Calculated properties

Compound & Space group & Method & Lattice constant a [Å] & Lattice constant b [Å] & Lattice constant c [Å] & Density [g/cm³] & Mean distance to the nearest neighbour [Å] & Β of the conventional cell [°] \\
\hline
SnIn & C2/m & PBEsol & 5.786 & 3.313 & 5.762 & 7.501 & 3.287 & 110.6 \\